## SrAl2O4 (P63), self-trapped electron
r2SCAN results
remark: no self-trapped carrier was found
trapping energy E_trap: 0.00 eV

## Ba3C3CoN3(0001) (P63/m, #176), top layer Ba3C3CoN3, then Ba3C3CoN3
r2SCAN results
change in distance of the outermost Ba atoms from the slab midplane on relaxation: -0.08 Å
change in distance of the outermost Co atoms from the slab midplane on relaxation: -0.18 Å
change in distance of the outermost C atoms from the slab midplane on relaxation: 0.00 Å
change in distance of the outermost N atoms from the slab midplane on relaxation: 0.00 Å

## Al2SiO5 (Pnnm), P on Si's site, in the growth that favours it most
r2SCAN with HSE06 band edges results
formation energy with the Fermi level at midgap: 0.17 eV

## GeO8P2Sr(001) (C2/m, #12), top layer a half layer of Sr, then O
r2SCAN results
E_surf: 0.93 J/m2

## FeSSb (P21/c, #14), Cl atom occupying a S lattice site (ClS)
r2SCAN with HSE06 band edges results
(0/+) defect level above the top of the valence band: 0.64 eV
(0/+) defect level below the bottom of the conduction band: 0.67 eV
(-/0) defect level above the top of the valence band: 1.29 eV
(-/0) defect level below the bottom of the conduction band: 0.02 eV

## Ag2Se2SnTe (Cmc21, #36), H interstitial defect (H_i)
HSE06 results
(0/+) defect level above the top of the valence band: 0.75 eV
(0/+) defect level below the bottom of the conduction band: 0.00 eV

## C9H4MnN2O4(001) (P21/c, #14), top layer H (out of CH2), then N (out of NH), C, H (out of NH), C, N, CH (out of CH2) and C, from the bulk band edges
HSE06 results
electron affinity χ: 3.15 eV

## ordered PbZr0.2Ti0.8O3 (Cmm2, #35), Nb atom occupying a Zr lattice site (NbZr)
r2SCAN with HSE06 band edges results
remark: further charges may be stable
no. of unpaired e⁻ (charge +1): 0.00
no. of unpaired e⁻ (charge 0): 1

## Na8Sb4Sn (Fd-3m, #227), neutral missing Na atom (VNa), site 16c at 0 0 0, Na-rich
r2SCAN+rVV10 results
E_f (unrelaxed): 1.75 eV

## zincospiroffite (O8Te3Zn2), Te on the Zn site (TeZn)
r2SCAN with HSE06 band edges results
remark: further charges may be stable
(0/2+) defect level above the top of the valence band: 2.55 eV
(0/2+) defect level below the bottom of the conduction band: 2.21 eV
(2-/0) defect level above the top of the valence band: 2.85 eV
(2-/0) defect level below the bottom of the conduction band: 1.90 eV

## La2O4Zn(010) (C2/m, #12), top layer La2O4Zn, then La2O4Zn, from the bulk band edges
HSE06 results
electron affinity χ: 0.57 eV

## Co2InY (Pmma, #51), neutral missing Y atom (VY), Y-rich
r2SCAN results
E_form: 2.55 eV

## ordered BaSe0.8S0.2 (Immm, #71), missing S atom (VS), in the growth that favours it most
r2SCAN+rVV10 with HSE06 band edges results
remark: further charges may be stable
formation energy with the Fermi level at midgap: -1.22 eV

## Hf0.371Zr0.629S2 (P-3m1, #164), configurationally random alloy
r2SCAN+rVV10 results
ΔEf: -1.80 eV/atom

## Er2Mg2Ru(103) (I4/mmm, #139), top layer a half layer of Ru, then Er
r2SCAN results
WF: 3.46 eV

## InNbO4 (C2/m, #12), Sn atom occupying an In lattice site (SnIn), in the growth that favours it most
r2SCAN with HSE06 band edges results
remark: further charges may be stable
formation energy (charge +1, Fermi level at VBM): -3.06 eV

## CuPtS4 (C2/c, #15)
r2SCAN+rVV10 results
single-layer work function Φ: 5.30 eV
overall nucleus-to-nucleus thickness of the 2D sheet: 2.72 Å
repeat distance per layer in the bulk: 4.38 Å
closest atomic contact between neighboring layers: 3.18 Å

## Al2CaGa2(101) (I4/mmm, #139), top layer Ca, then Al
r2SCAN results
WF: 2.51 eV

## Ga4MgMnSe8(100) (P-4, #81), top layer Se, then a half layer of Se and MgGa2, from the bulk band edges
r2SCAN+rVV10 results
valence band maximum below the vacuum level: 6.71 eV

## NaCdAs (sodium cadmium arsenide) (No. 62), Na-site Ho, in the growth that favours it most
r2SCAN with HSE06 band edges results
remark: further charges may be stable
formation energy (charge +2, Fermi level at VBM): 0.38 eV
formation energy (charge +1, Fermi level at VBM): 0.60 eV
formation energy (charge 0, Fermi level at VBM): 0.83 eV

## HfO4Si (I41/amd, #141), Y–N complex (YHf–NO)
HSE06 results
remark: N_O–Y_Hf(+4) may not be converged; the host may rearrange around N_O–Y_Hf(+4); N_O(+5) may not be converged; the host may rearrange around N_O(+5)
complex binding energy (energy cost of separating the pair) for Fermi energy at the valence band edge: 1.41 eV

## CoNiSi4(100) (P4/mmm, #123), top layer CoSi2, then NiSi2
r2SCAN results
WF: 5.03 eV

## GeO6Se2 (Pa-3, #205), N atom occupying an O lattice site (NO)
r2SCAN with HSE06 band edges results
no. of unpaired e⁻ (charge +3): 0.00
no. of unpaired e⁻ (charge +2): 1
no. of unpaired e⁻ (charge +1): 0.00
no. of unpaired e⁻ (charge 0): 1
no. of unpaired e⁻ (charge -1): 0.00

## rhombohedral perovskite BiAlO3, aluminum-on-bismuth antisite, at the allowed chemical potentials that minimize its formation energy
r2SCAN with HSE06 band edges results
remark: further charges may be stable
formation energy (charge 0, Fermi level at VBM): 2.79 eV
formation energy (charge -1, Fermi level at VBM): 7.25 eV